Calculated properties

pristine wurtzite ZnO(10-10), O atom (bonded to Mo, and to Zn of the surface) of intact adsorbed MoO2Cl2, coverage 0.75 per nm² by HSE06 ΔSCF on r2SCAN+rVV10 geometries (remark: not checked against measurements; partly dissociated, with a bond stretched by over 18%; at best metastable, as a reacted form is lower; less sure, as electrons probably drifted into a level that the hole pulls down) -> chemical shift ΔEb of the oxygen 1s binding energy relative to oxygen bonded to molybdenum in MoO2Cl2 vapour -1.96 eV
V_O in amorphous Ga-Zn-O (Ga:Zn = 1:1 at. ratio), 162-atom sample no. 5, Fermi level at the conduction band minimum, against ½O2 by HSE06 hybrid DFT (remark: a learned potential made the glass; not checked against measurements) -> formation energy at the most stable site in charge state +2 3.32 eV
ordered Hf0.5Zr0.5O2 [Pc, no. 7], nearest-neighbor V_{O}–V_{O} pair, on the O site with 2 Hf + 2 Zr neighbours at a mean 2.19 Å and the O site with 2 Hf + 2 Zr neighbours at a mean 2.19 Å, net spin 1 μB at charge +1 and 0 μB at charge 0, in a metastable form at charge +1 by HISS + one-dimensional multiphonon theory with HSE06 coupling (remark: other routes probably dominate; such values missed their lab check badly, and real capture can be far faster) -> direct NMP electron capture cross section, 300 K, charge state +1 2e-17 cm²
C [Fd-3m, no. 227], point defect Au_{C}, charge -2, spin 1/2, about Cs symmetry, nucleus: C with 4 C at 1.52 to 1.55 Å, 5.36 Å from the atom with the most spin by HSE06 hybrid DFT -> ¹³C Fermi contact term a 18.7 MHz, ¹³C anisotropic hyperfine parameter b (A∥ = a + 2b) 1.46 MHz, Voronoi atomic spin population ρ 0.012 electrons, Ns↑ − Ns↓ in the atom's PAW sphere 0.003 electrons, local p-channel spin population (PAW-sphere projection) 0.007 electrons